Ba3Ca2Ge2N6 (space group C2/m), (11-1) surface
functional: DFT-r2SCAN
surface energy per unit area: 0.70 J/m^2